Computed values

Calculations on CSi$_{3}$Sn$_{6}$ (Cm) with LAK yield a theoretical band-gap energy of 0.0 eV.